{"compound": "Zr3O", "space_group": "P6_322, no. 182", "system": "Pb_Zr center, substitution level 1/18", "method": "GGA-PBEsol", "near-Fermi-level density of states (DOS, window half-width ≈ 0.4 eV) [states/eV per atom]": 0.684}
{"compound": "La3Ga2Ge4", "space_group": "C2/m, no. 12", "method": "r²SCAN", "lattice parameter a [Å]": 11.70, "unit cell dimension b [Å]": 4.262, "cell length c [Å]": 8.647, "crystal density [g/cm³]": 6.563, "average nearest-neighbor distance [Å]": 2.726, "cell angle beta (conventional cell) [deg]": 96.33}
{"compound": "PbMnBr4", "space_group": "P2/m", "system": "sheet, 2 layers", "method": "r2SCAN+rVV10", "electron affinity (EA) [eV]": 3.64}
{"compound": "CuAsO2", "space_group": "P-1, no. 2", "system": "ultrathin sheet, 1L", "method": "LDA+U", "average electron effective mass [m0]": 1.00}